Q: What does GGA-PBEsol give for Ga2Se2Te (I41md) (-0.5% biaxial strain in the (100) plane)?
A: The theoretical direct band gap is 1.691 eV.

Q: What does GGA-PBEsol give for tetragonal PuNTe (P4/nmm) (biaxial ε_∥ = +1%, (001) plane)?
A: The theoretical E_gap is 0.0 eV.